Relaxed structures from a DFT study of atomic I adsorbed on Si-terminated IrSi(011) (axes b < a < c) precovered with 5.1 F per nm²

They can include metastable forms and reference structures, such as a clean host or a free molecule. Learned potentials proposed many of the starting structures, and made any amorphous part.

A slab (F8IIr48Si48), relaxed in rev-vdW-DF2 with the first 48 atoms held:
105
Lattice="13.176 0 0 -5.5698 11.9409 0 0 0 22.5" pbc="T T F"
Si 6.923 2.416 6
Si -0.296 2.818 6
Si 2.237 5.401 6
Si 8.194 5.803 6
Si -2.449 8.386 6
Si 3.507 8.788 6
Si 6.04 11.371 6
Si -1.179 11.774 6
Ir 0.398 0.6 6.788
Ir 4.62 2.107 6.788
Ir 8.888 3.585 6.788
Ir -0.066 5.092 6.788
Ir 4.201 6.571 6.788
Ir 8.423 8.078 6.788
Ir -0.485 9.556 6.788
Ir 3.737 11.063 6.788
Ir 6.696 0.194 7.05
Ir 10.963 1.672 7.05
Ir 2.009 3.179 7.05
Ir 6.277 4.657 7.05
Ir -2.677 6.164 7.05
Ir 1.59 7.643 7.05
Ir 5.812 9.15 7.05
Ir -3.096 10.628 7.05
Si 2.703 0.961 7.837
Si 8.66 1.364 7.837
Si 11.193 3.947 7.837
Si 3.973 4.349 7.837
Si 6.506 6.932 7.837
Si -0.713 7.334 7.837
Si 1.82 9.917 7.837
Si 7.777 10.319 7.837
Si 12.434 0.724 8.916
Si 5.215 1.126 8.916
Si 7.747 3.709 8.916
Si 0.528 4.111 8.916
Si 3.061 6.694 8.916
Si 9.018 7.096 8.916
Si -1.625 9.68 8.916
Si 4.331 10.082 8.916
Ir 10.131 0.415 9.704
Ir 1.222 1.894 9.704
Ir 5.444 3.401 9.704
Ir 9.712 4.879 9.704
Ir 0.758 6.386 9.704
Ir 5.025 7.864 9.704
Ir -3.929 9.371 9.704
Ir 0.339 10.849 9.704
Ir 7.513 1.503 9.873
Ir -1.38 2.959 9.949
Ir 2.82 4.488 9.881
Ir 7.117 5.949 9.88
Ir -1.87 7.473 9.875
Ir 2.433 8.929 9.878
Ir 6.638 10.474 9.909
Ir -2.261 11.912 9.879
Si 3.5 2.274 10.688
Si 9.503 2.643 10.732
Si -1.19 5.271 10.703
Si 4.817 5.632 10.699
Si 7.29 8.246 10.721
Si 0.131 8.611 10.699
Si 2.63 11.216 10.683
Si -4.566 11.616 10.718
Si 0.126 2.073 11.897
Si 6.09 2.499 11.918
Si 8.607 5.084 11.918
Si 1.397 5.471 11.931
Si 3.938 8.059 11.93
Si -3.308 8.453 11.926
Si -0.789 11.018 11.916
Si 5.199 11.433 11.9
Ir 6.811 0.244 12.409
Ir 2.157 3.236 12.486
Ir 6.269 4.83 12.481
Ir -2.529 6.234 12.49
Ir 1.584 7.807 12.475
Ir 5.957 9.216 12.531
Ir -3.123 10.784 12.466
Ir 10.971 1.795 12.635
Ir 4.171 1.302 12.677
Ir 8.351 2.837 12.72
Ir -0.531 4.285 12.694
Ir 3.666 5.811 12.71
Ir 7.951 7.277 12.725
Ir -1.03 8.786 12.707
Ir 3.264 10.27 12.711
Ir 7.488 11.776 12.843
Si 8.908 0.596 13.601
Si 1.932 0.999 13.596
Si 4.361 3.593 13.57
Si 10.323 4.032 13.581
Si -0.32 6.573 13.58
Si 5.647 6.963 13.598
Si 8.181 9.549 13.627
Si 0.959 9.945 13.566
I 11.866 0.853 15.056
F 8.742 0.649 15.204
F 1.985 1.101 15.201
F 4.527 3.55 15.167
F 10.237 4.153 15.184
F -0.153 6.537 15.177
F 5.556 7.083 15.198
F 8.403 9.465 15.218
F 0.874 10.105 15.161

A slab (F8IIr48Si48), relaxed in rev-vdW-DF2 with the first 48 atoms held:
105
Lattice="13.176 0 0 -5.5698 11.9409 0 0 0 22.5" pbc="T T F"
Si 6.923 2.416 6
Si -0.296 2.818 6
Si 2.237 5.401 6
Si 8.194 5.803 6
Si -2.449 8.386 6
Si 3.507 8.788 6
Si 6.04 11.371 6
Si -1.179 11.774 6
Ir 0.398 0.6 6.788
Ir 4.62 2.107 6.788
Ir 8.888 3.585 6.788
Ir -0.066 5.092 6.788
Ir 4.201 6.571 6.788
Ir 8.423 8.078 6.788
Ir -0.485 9.556 6.788
Ir 3.737 11.063 6.788
Ir 6.696 0.194 7.05
Ir 10.963 1.672 7.05
Ir 2.009 3.179 7.05
Ir 6.277 4.657 7.05
Ir -2.677 6.164 7.05
Ir 1.59 7.643 7.05
Ir 5.812 9.15 7.05
Ir -3.096 10.628 7.05
Si 2.703 0.961 7.837
Si 8.66 1.364 7.837
Si 11.193 3.947 7.837
Si 3.973 4.349 7.837
Si 6.506 6.932 7.837
Si -0.713 7.334 7.837
Si 1.82 9.917 7.837
Si 7.777 10.319 7.837
Si 12.434 0.724 8.916
Si 5.215 1.126 8.916
Si 7.747 3.709 8.916
Si 0.528 4.111 8.916
Si 3.061 6.694 8.916
Si 9.018 7.096 8.916
Si -1.625 9.68 8.916
Si 4.331 10.082 8.916
Ir 10.131 0.415 9.704
Ir 1.222 1.894 9.704
Ir 5.444 3.401 9.704
Ir 9.712 4.879 9.704
Ir 0.758 6.386 9.704
Ir 5.025 7.864 9.704
Ir -3.929 9.371 9.704
Ir 0.339 10.849 9.704
Ir 7.503 1.502 9.875
Ir -1.371 2.959 9.878
Ir 2.835 4.504 9.909
Ir 7.112 5.942 9.88
Ir -1.859 7.473 9.873
Ir 2.423 8.93 9.95
Ir 6.623 10.459 9.881
Ir -2.256 11.919 9.88
Si 3.488 2.275 10.721
Si 9.504 2.641 10.7
Si -1.172 5.246 10.684
Si 4.807 5.646 10.72
Si 7.303 8.245 10.689
Si 0.13 8.614 10.733
Si 2.614 11.242 10.704
Si -4.556 11.602 10.7
Si 0.136 2.091 11.929
Si 6.066 2.485 11.926
Si 8.585 5.05 11.916
Si 1.397 5.465 11.901
Si 3.93 8.046 11.897
Si -3.281 8.472 11.918
Si -0.765 11.056 11.918
Si 5.202 11.444 11.931
Ir -2.56 6.216 12.41
Ir 6.846 0.266 12.491
Ir 10.959 1.839 12.476
Ir 2.156 3.248 12.531
Ir 6.251 4.816 12.468
Ir 5.962 9.208 12.487
Ir -3.103 10.803 12.482
Ir 1.601 7.768 12.637
Ir 4.15 1.309 12.726
Ir 8.345 2.817 12.708
Ir -0.537 4.301 12.712
Ir 7.976 7.274 12.678
Ir -1.02 8.809 12.722
Ir 3.275 10.257 12.695
Ir 7.471 11.784 12.712
Ir 3.687 5.808 12.845
Si 9.055 0.605 13.58
Si 1.846 0.996 13.599
Si 4.38 3.581 13.629
Si 10.333 3.977 13.566
Si -0.464 6.569 13.602
Si 5.737 6.972 13.597
Si 8.166 9.566 13.571
Si 0.952 10.005 13.582
I 2.494 6.826 15.057
F 9.221 0.57 15.178
F 1.755 1.117 15.199
F 4.602 3.495 15.22
F 10.249 4.136 15.162
F -0.629 6.619 15.206
F 5.79 7.073 15.203
F 8.331 9.522 15.168
F 0.867 10.127 15.185
